| Crystal | Space group | System | Theory | Remark | ²⁹Si HFC Axx (principal value of smallest magnitude) [MHz] | Intermediate-magnitude principal value of the ²⁹Si hyperfine tensor [MHz] | ²⁹Si principal hyperfine coupling constant of largest magnitude [MHz] |
|---|---|---|---|---|---|---|---|
| 4H-SiC | P63mc | Si on C's site next to interstitial F, 4H polytype, charge 0, spin 1/2, on the hexagonal site of C, about Cs symmetry, nucleus: Si with 4 C at 1.88 to 1.89 Å, 4.84 Å from the atom with the most spin | HSE06 | this charge is never the stable one; the isotropic part lacks core polarization | -11.4 | -11.9 | -20.4 |